First-principles data

Compound  Space group  System  Functional  Remark  Result
V3GaO8  Cm  -2.4% uniaxial strain along [010]  SevenNet-l3i5 (machine-learned potential)  -  E$_{strained}$ − E$_{unstrained}$ 3.506 meV/atom; longitudinal stress in uniaxial tension (+) or compression (−) -3.733 GPa
Cs2PtF4Cl2  I4/mmm  -2% uniaxial strain along [001]  DFT-PBEsol  -  E$_{strained}$ − E$_{unstrained}$ 0.387 meV/atom; longitudinal stress in uniaxial tension (+) or compression (−) -0.277 GPa
In$_{2}$GaTe$_{2}$Se  No. 164  +3% equibiaxial strain in (11$\bar{2}$0), other strain components zero  DFT (LDA)  -  E$_{strained}$ − E$_{unstrained}$ 17.00 meV/atom; avg. in-plane stress (+ = tension) 3.362 GPa
CaZrGeO$_{5}$  No. 15  biaxially strained by -0.8% in the (001) plane  rigid-ion Morse (force field)  -  E$_{strained}$ − E$_{unstrained}$ 1.239 meV/atom; avg. in-plane stress (+ = tension) -1.828 GPa
Ga$_{3}$AlP$_{2}$Sb$_{2}$  No. 160  -2.4% strain applied along the [11$\bar{2}$0] axis  PET-OMAD-S (machine-learned potential)  -  E$_{strained}$ − E$_{unstrained}$ 3.401 meV/atom; longitudinal stress in uniaxial tension (+) or compression (−) -1.900 GPa
zirconium(IV) oxide (ZrO$_{2}$)  No. 137  biaxially strained by -2% in the (100) plane  DFT-r2SCAN  -  E$_{strained}$ − E$_{unstrained}$ 9.365 meV/atom; avg. in-plane stress (+ = tension) -6.544 GPa
Pd  Fm-3m  -1.5% biaxial strain in the (111) plane  MEAM (force field)  -  E$_{strained}$ − E$_{unstrained}$ 6.588 meV/atom; avg. in-plane stress (+ = tension) -5.034 GPa
Ga$_{5}$AlP$_{2}$As$_{4}$  No. 146  +3.6% strain applied along the [1$\bar{1}$00] axis  GFN1-xTB (tight binding)  -  E$_{strained}$ − E$_{unstrained}$ 7.437 meV/atom; longitudinal stress in uniaxial tension (+) or compression (−) 2.815 GPa
full-Heusler Ba$_{2}$AuSb  -  biaxially strained by +4.5% in the (001) plane  DFT (LDA)  -  E$_{strained}$ − E$_{unstrained}$ 31.04 meV/atom; avg. in-plane stress (+ = tension) 3.391 GPa
scheelite strontium tungsten oxide  -  -0.75% strain applied along the [110] axis  DFT-r2SCAN  -  E$_{strained}$ − E$_{unstrained}$ 0.284 meV/atom; longitudinal stress in uniaxial tension (+) or compression (−) -0.818 GPa
In$_{2}$Bi$_{2}$Se$_{5}$  No. 164  biaxially strained by -4.5% in the (0001) plane  HSE06+D3(BJ)  -  E$_{strained}$ − E$_{unstrained}$ 28.78 meV/atom; avg. in-plane stress (+ = tension) -3.939 GPa
aluminium antimonide (AlSb)  No. 194  +2% equibiaxial strain in (0001), other strain components zero  MACE-MPA-0 (machine-learned potential)  -  E$_{strained}$ − E$_{unstrained}$ 6.381 meV/atom; avg. in-plane stress (+ = tension) 2.051 GPa
wurtzite gallium mononitride  -  shear strain of +3% between the [0001] and [1$\bar{1}$00] directions  DFT-PBEsol  -  E$_{strained}$ − E$_{unstrained}$ 2.939 meV/atom; shear stress component 2.762 GPa
SnGe$_{3}$C$_{2}$  No. 156  biaxially strained by -1.6% in the (0001) plane  PET-OMAD-S (machine-learned potential)  -  E$_{strained}$ − E$_{unstrained}$ 5.810 meV/atom; avg. in-plane stress (+ = tension) -3.558 GPa
BeS  P42/mnm  +0.5% uniaxial strain along [001]  DFT-PBEsol  -  E$_{strained}$ − E$_{unstrained}$ 0.148 meV/atom; longitudinal stress in uniaxial tension (+) or compression (−) 0.815 GPa
Mg2Cd3S5  R3m  +1.5% biaxial strain in the (0001) plane, other dimensions held  DFT-r2SCAN  -  E$_{strained}$ − E$_{unstrained}$ 4.603 meV/atom; avg. in-plane stress (+ = tension) 1.961 GPa
Na$_{2}$Pb$_{2}$S$_{3}$  No. 12  uniaxial strain ∥ [001]: +1.5%, transverse dimensions constant  r2SCAN+rVV10+SOC  -  E$_{strained}$ − E$_{unstrained}$ 0.650 meV/atom; longitudinal stress in uniaxial tension (+) or compression (−) 0.494 GPa
Ti$_{2}$CuAl$_{3}$  No. 166  biaxially strained by +1.5% in the (11$\bar{2}$0) plane  EAM (force field)  doubtful: it relaxed to a cell whose proportions differ from the given one's by over 8%  E$_{strained}$ − E$_{unstrained}$ 1.903 meV/atom; avg. in-plane stress (+ = tension) 1.271 GPa
CsInBr$_{3}$  No. 44  biaxially strained by -4.5% in the (001) plane  DFT-PBEsol  -  E$_{strained}$ − E$_{unstrained}$ 12.62 meV/atom; avg. in-plane stress (+ = tension) -1.187 GPa
zinc silicon diarsenide (ZnSiAs$_{2}$)  No. 160  biaxially strained by +1% in the (11$\bar{2}$0) plane  PET-MAD-S 1.6 (machine-learned potential)  -  E$_{strained}$ − E$_{unstrained}$ 1.788 meV/atom; avg. in-plane stress (+ = tension) 1.291 GPa
NaGaAs  No. 12  shear strain of +1.12% between the [001] and [010] directions  DFT-PBEsol  -  E$_{strained}$ − E$_{unstrained}$ 0.097 meV/atom; shear stress component 0.128 GPa
Al$_{2}$BP$_{3}$  No. 156  biaxially strained by -1% in the (0001) plane  DFT-r2SCAN  -  E$_{strained}$ − E$_{unstrained}$ 2.395 meV/atom; avg. in-plane stress (+ = tension) -2.164 GPa
magnesium boronitride (Mg$_{3}$BN$_{3}$)  No. 123  biaxially strained by +1.6% in the (001) plane  DFT-r2SCAN  -  E$_{strained}$ − E$_{unstrained}$ 4.517 meV/atom; avg. in-plane stress (+ = tension) 4.356 GPa
GaAl3P3Sb  Cm  -1% uniaxial strain along [010]  DFT-r2SCAN  -  E$_{strained}$ − E$_{unstrained}$ 0.876 meV/atom; longitudinal stress in uniaxial tension (+) or compression (−) -1.257 GPa
Cs$_{2}$RbRhCl$_{6}$  No. 225  shear strain of +1.5% between the [110] and [001] directions  WC  -  E$_{strained}$ − E$_{unstrained}$ 0.032 meV/atom; shear stress component 0.033 GPa
germanium disulphide (GeS$_{2}$)  No. 43  -0.8% strain applied along the [010] axis  DFT-PBEsol  -  E$_{strained}$ − E$_{unstrained}$ 0.268 meV/atom; longitudinal stress in uniaxial tension (+) or compression (−) -0.395 GPa
Sr2AlO3H  I4mm  +3% biaxial strain in the (110) plane, other dimensions held  DFT-PBEsol  doubtful: two programs disagree under PBEsol  E$_{strained}$ − E$_{unstrained}$ 16.78 meV/atom
In$_{3}$GaSe$_{2}$S$_{2}$  No. 160  +2% equibiaxial strain in (0001), other strain components zero  r2SCAN+D3(BJ)  -  E$_{strained}$ − E$_{unstrained}$ 6.909 meV/atom; avg. in-plane stress (+ = tension) 1.998 GPa
luzonite-type InGa$_{3}$N$_{4}$  -  -1% strain applied along the [110] axis  SevenNet-0 (machine-learned potential)  -  E$_{strained}$ − E$_{unstrained}$ 0.804 meV/atom; longitudinal stress in uniaxial tension (+) or compression (−) -2.042 GPa
HfZrPtSe$_{6}$  No. 156  biaxially strained by +0.5% in the (0001) plane  rev-vdW-DF2  -  E$_{strained}$ − E$_{unstrained}$ 0.554 meV/atom; avg. in-plane stress (+ = tension) 0.724 GPa
InGa$_{2}$BSb$_{3}$P  No. 8  +2% equibiaxial strain in (010), other strain components zero  PET-OMat-S (machine-learned potential)  -  E$_{strained}$ − E$_{unstrained}$ 7.781 meV/atom; avg. in-plane stress (+ = tension) 2.313 GPa
rutile magnesium difluoride  -  shear strain of +1.5% between the [001] and [110] directions  DFT (LDA)  -  E$_{strained}$ − E$_{unstrained}$ 0.439 meV/atom; shear stress component 0.824 GPa